First-principles data

vdW-DF predicts that a VNbO5(010) slab [P21/m] (film thickness 7.4 Å) (remark: doubtful: it includes the strain energy of another functional's geometry) has a specific surface energy of 0.59 J/m².

PBEsol gives a LaK2O6At(110) slab [Fm-3m] (film thickness 6.1 Å) an EA of 4.60 eV.

HSE06 predicts that Ca substituting for Ti in ZrTiSe4 [P2/m] (1 in 4) has a density of electronic states g(E) within roughly 0.4 eV on either side of the Fermi level of 0.273 states/eV per atom.

HSE06 gives HgCdTl4Si2Te8 [P-42m] an enthalpy of formation of -0.32 eV/atom.